First-principles data

Task: estimate the r2SCAN+rVV10 result for Ni2CsTe2 (space group I4/mmm).
Answer: formation energy -0.5 eV per atom

Task: estimate the r²SCAN result for NbBO4 (space group I4_1/amd).
Answer: formation energy -2.8 eV per atom

Task: estimate the r²SCAN result for BaB3C3 (space group P-62m).
Answer: formation energy -0.2 eV per atom

Task: estimate the PBE result for Nb2Se3S3 (space group Pm).
Answer: formation energy -0.7 eV per atom

Task: estimate the r²SCAN result for BeLi6O4 (space group Cmcm).
Answer: formation energy -2.1 eV per atom

Task: estimate the r2SCAN+rVV10 result for SnRa3Se3S (space group Cmc2_1).
Answer: formation energy -1.8 eV per atom

Task: estimate the r²SCAN result for Hg2Ca (space group P6/mmm).
Answer: formation energy -0.5 eV per atom
Experimentally, Hg2Ca (phase not stated) has a formation enthalpy of -169 kJ/mol (298 K, Knudsen effusion mass spectrometry).

Q: What does PBEsol give for PtPd2H2 (space group C222_1)?
A: The formation energy is -0.1 eV per atom.

Q: What does r2SCAN+D4 give for Bi2YLi3Se2S4 (space group C2/m)?
A: The formation energy is -1.3 eV per atom.

Q: What does r2SCAN+rVV10 give for SnGe2Te3 (space group P3m1)?
A: The formation energy is -0.1 eV per atom.

Task: estimate the r2SCAN+rVV10 result for NaCsS (space group P4/nmm).
Answer: formation energy -1.3 eV per atom

Task: estimate the r²SCAN result for NiTaP (space group Pnma).
Answer: formation energy -0.8 eV per atom